Computed values

At the LDA level, oxygen-deficient Ga-doped rutile TiO2 (2 Ti-site Ga and 1 O vacancy in 8 f.u.) (most stable configuration found, (110)-oriented film pseudomorphic on IrO2, P1 symmetry) (remark: not checked against measurements; for one orientation of the dopants; the film keeps a shear from its dopants' order) shows an in-plane lattice-mismatch strain via basal parameter a (negative if compressive) of -2.42 % and a strain applied to the film plane via the c lattice parameter (tension positive) of 6.58 %. At the r2SCAN+rVV10 level, rutile TiO2 with 2 Sc for Ti and 1 O vacancy in 8 formula units (lowest arrangement found, (110) film clamped to the lattice of RuO2, space group Imm2) (remark: not checked against measurements; for one orientation of the dopants; the film keeps a shear from its dopants' order) shows an in-plane lattice-mismatch strain via basal parameter a (negative if compressive) of -3.69 % and a strain applied to the film plane via the c lattice parameter (tension positive) of 1.68 %.